formula & system & theory & remark & result \\
\hline
gaseous CrO(NH2)(OH)Cl2 & - & ωB97M-V//ωB97X-D3(BJ) & spin-contaminated; hybrids probably favor this open-shell state too much & energy of the triplet relative to the singlet 0.2 kJ/mol \\
gaseous Rh(OOH)Cl2 & - & PBE0-D3(BJ)//ωB97X-D3(BJ) & a ground state's spin is unsure & energy of the triplet relative to the singlet 0.8 kJ/mol \\
gaseous RuCl3I & - & PBE0-D3(BJ)//ωB97X-D3(BJ) & a ground state's spin is unsure & energy of the triplet relative to the singlet 14.7 kJ/mol; energy of the quintet relative to the singlet 11.2 kJ/mol \\
gaseous Ni(SiClF2)(tmeda)Cl & tmeda: tetramethylethylenediamine & PBE0-D3(BJ)//ωB97X-D3(BJ) & - & energy of the triplet relative to the singlet -0.7 kJ/mol \\